DFT results

When BiInS3 in P2_1/m, monoclinic (-0.8% biaxial strain in the (010) plane) is calculated with GGA-PBEsol (remark: without LO-TO splitting), the top optical phonon is 303 cm⁻¹.
When CaPtP in P6_3/mmc, hexagonal is calculated with GGA-PBEsol (remark: without LO-TO splitting), the top optical phonon is 346 cm⁻¹.
When antiferroelectric potassium cyanide (+6.75% shear strain between [001] and [100]) is calculated with GGA-PBEsol (remark: without LO-TO splitting), the top optical phonon is 2095 cm⁻¹.
When NbPtS3Se in P3m1, trigonal is calculated with rVV10 (remark: without LO-TO splitting), the top optical phonon is 342 cm⁻¹.